Calculations on Bi2O4Pb (C2, #5) with vdW-DF-cx yield a density of 9.39 g/cm³ and an energy above competing phases of 63 meV/atom.